Computed values

melt-quenched amorphous InGaZnO4 (quench rate 3 K/ps), Zn atom (bonded to 4 O; 3.09 Å from the defect) at interstitial H (charge -1; as H on metal; nearest metals Ga at 1.6 Å, Zn at 2.0 Å, Zn at 2.4 Å, Ga at 3.1 Å and Zn at 3.1 Å)
functional: DFT (r2SCAN)
remark: not checked against measurements; a learned potential made the glass; usually not the lowest form at this charge; without the cell's charged background, about 0.2 eV higher per unit of positive charge; with the core hole its sign may differ
ΔE_B(Zn 1s, initial state) with respect to the pristine-film Zn average: 0.10 eV
initial-state ΔBE(Zn 1s) vs. the same atom without the defect: -0.06 eV